Simulation summary

With r2SCAN+rVV10 with HSE06 band edges, we obtain for a NaCl-type NdS(100) contact to tetragonal Ba2HfS4(001) (remark: this method failed a lab check: a barrier's change between two metals on one substrate; 4f levels left out) an n-type Schottky barrier of -0.540 eV and a p-type Schottky barrier of 2.16 eV.